Calculated properties

Crystal & Symmetry & Case & Functional & Remark & Result \\
\hline
BHOCH(CH$_{2}$N(CH$_{3}$)$_{2}$)(CH$_{3}$)* → dmap* + BH* on Ni(111) & - & dmap: 1-dimethylamino-2-propoxide & r2SCAN+rVV10//rev-vdW-DF2 & the same calculation in rev-vdW-DF2 missed its lab check & activation barrier relative to the adsorbed reactant 1.17 eV \\
MoSi$_{2}$ & I4/mmm, no. 139 & Cu impurity, rich limits from the elemental reference phases or the onset of spontaneous vacancy formation, neglecting secondary compound phases & optB86b-vdW on r2SCAN geometries & not checked against measurements; may not be converged with the cell's size; this route is in doubt & Q$_{int}$ (equilibrium, Mo-rich, from the most stable site) 5.52 eV; Q$_{int}$ (equilibrium, Si-rich, from the most stable site) 4.83 eV \\
Sr:HfO$_{2}$ in the antipolar Pbca phase, 3.12 cation% Sr, with compensating V_O on 1.56% of O sites & - & in-plane lattice fixed to the polar phase's (111) plane at +3% biaxial strain, most stable orientation of this phase, one Hf$_{31}$SrO$_{63}$ special quasirandom structure & LDA & not checked against measurements & minimum pseudocubic lattice parameter 5.043 Å; length of the middle pseudocubic axis 5.079 Å; longest pseudocubic lattice parameter 5.254 Å \\
surface reaction BH$_{2}$OH_ads → BH$_{2}$_ads + OH_ads over Mo(110) & - & - & r2SCAN+rVV10//rev-vdW-DF2 & the same calculation in rev-vdW-DF2 missed its lab check & activation barrier relative to the adsorbed reactant 0.73 eV; transition-state energy relative to the gas-phase reactant -1.69 eV \\